Calculated properties

| Crystal | Space group | Case | Theory | Remark | Net moment [μB per atom] | lab value |
|---|---|---|---|---|---|---|
| Ag4Fe2O5 | Fddd | - | PBE+U | - | 0.00 | - |
| lanthanum ferrite | R-3c | input structure in space group R-3c | revPBE | - | 0.60 | LaFeO3 (orthorhombic perovskite, Pnma): saturation moment per atom 0.0088 μB (single crystal, in a saturating field, weak ferromagnetic moment of canted antiferromagnet) |
| Ga1 Mn1 Sn2 V1 | Cmce | - | GGA-PBE | - | 0.46 | - |
| Fe1 Mn1 Ni1 Pt1 | Pmmm | - | GGA-PBE | - | 1.79 | - |
| Mn3Fe2Ni5 | P4/mmm | +1.5% biaxial strain in the (001) plane, other dimensions held | GGA-PBE | - | 2.01 | - |
| BaSr2Ru3O9 | Cmmm | -4.5% biaxial strain in the (100) plane | GGA-PBE | doubtful | 0.22 | - |
| C5 Cr2 Ta2 Ti1 | I4/mmm | in the Ta2W2TiC5 lattice | r2SCAN meta-GGA | - | 0.49 | - |
| Fe3 K2 O6 Pd1 | R-3m | - | r2SCAN meta-GGA | - | 0.34 | - |
| Nb2 O8 Ta1 V1 | Cmm2 | - | GGA-PBEsol | - | 0.26 | - |
| Cs5 Fe2 Mn1 O6 | I-42d | - | PBE+U | - | 0.86 | - |
| Cd1 Co1 Se2 | Cm | - | rev-vdW-DF2+U | - | 0.00 | - |
| Cu3 Mg1 O4 | P3m1 | - | PW91 | doubtful | 0.00 | - |